LaTa2Fe3 in P4/mmm, (110) surface, 8.6 Å film
functional: DFT (r2SCAN)
density of states within about 0.2 eV of the Fermi level: 0.917 states/eV per atom
spin polarisation near the Fermi level: -17.02 %
largest spin moment on one atom: 2.500 μB

PtNi2PdGe2Si2 in I4mm
functional: PET-OMat-S (machine-learned potential)
transverse speed of sound in a polycrystal: 2.187 km/s
elastic Debye temperature: 304.0 K

Au2AsPO8 in C2
functional: DFT (PBEsol)
static permittivity: 6.1

Ti8GaC4 in I4/m
functional: hybrid DFT (HSE06)
energy of formation: -0.81 eV/atom